First-principles data

At the r²SCAN+rVV10 level, a top Zr atom (originally bonded to 6 F; already out on the surface, 6.4 Å from its lattice site) carrying 2 PEt3 on fluorinated (-111)-oriented slab of monoclinic ZrO$_2$ with 18.0 × 10¹⁴ fluorine atoms per cm² (rebuilt surface geometry, in-plane cell area 1.33 nm²) (remark: crowded by its periodic images; the surface has many rebuilt forms, and lower ones may exist; the surface is metastable, as it has a lower form) shows a Bader charge of the Zr atom of 2.66 e, a total Bader charge of the ligands of 0.48 e, an outward displacement of the Zr atom of -0.08 Å, a length of the Zr atom's shortest bond to the surface of 2.15 Å and a number of the Zr atom's remaining bonds to the surface of 3.